Calculated properties

At the r2SCAN+rVV10 level, Cs7Ca2H11 (space group #139) shows an elastic shear modulus of 9 GPa and a Young's modulus of elasticity of 23 GPa. At the DFT-r2SCAN level, TaN (space group #187) shows a theoretical density of 14.29 g cm⁻³, a cohesive energy per atom of 7.64 eV atom⁻¹ and an electronic density of states at the Fermi level N(EF) of 0.174 per eV per atom. Experimentally, TaN (hexagonal, P-62m) has a density of 14.1 g/cm³ (directly measured, not X-ray density) and a cohesive energy of 7.8 eV per atom (atomization enthalpy at 298 K, thermochemical cycle). At the DFT-r2SCAN level, Ca4Bi2O9 (space group P-3c1) shows a theoretical density of 5.53 g cm⁻³, an energy above the lowest-energy combination of other phases of 7 meV/atom and a cohesive energy per atom of 4.82 eV atom⁻¹. According to r2SCAN+U, Ni5Cr2O8 (space group #2) has a maximum local moment m_max of 2.48 μB, a saturation magnetization of 0.65 T and an energy advantage of parallel spin alignment over the best alternative arrangement of -39.1 meV per magnetic atom. According to DFT-r2SCAN, the Sr5Ge3(112) surface (space group #130) has a work function of 2.15 eV. At the DFT-r2SCAN level, CsSc2W6Si6N18 (space group #12) shows a B0 of 83 GPa. At the DFT-r2SCAN level, RaBaWO5 (space group Pnma) shows a B0 of 85 GPa. According to DFT-HSE06, Sr(NO3)2 (space group #205) has a computed band gap of 5.88 eV. At the DFT-r2SCAN level, CmHf6N9 (space group #148) shows a B0 of 161 GPa. According to DFT-PBEsol, Be3Ga2Si6O18 (space group #192) has a B0 of 173 GPa. According to DFT-r2SCAN, TiPd4Zn3 (space group #11) has a net magnetic moment μ of 0.00 Bohr magnetons per atom. At the DFT-r2SCAN level, Zn2VO4 (space group #74) shows a maximum local moment m_max of 0.77 μB, a saturation magnetization of 0.00 T and an energy advantage of parallel spin alignment over the best alternative arrangement of -16 meV per magnetic atom. At the r2SCAN+rVV10 level, KLaCo3Ge3 (space group #129) shows a B0 of 23 GPa. At the r2SCAN+rVV10 level, Hg10GeTcSe4S8 (space group #1) shows a theoretical density of 7.41 g cm⁻³, an energy above the lowest-energy combination of other phases of 183 meV/atom and a cohesive energy per atom of 2.36 eV atom⁻¹. According to DFT-r2SCAN, K2Si4O9 (space group #176) has a net magnetic moment μ of 0.00 Bohr magnetons per atom. At the DFT-r2SCAN level, the (001) surface of ScZrCu2As3 (space group P21/m) shows a work function of 4.67 eV.